S2 Sb1 Ta1 [P6̄m2] by PBE -> formation energy -0.75 eV per atom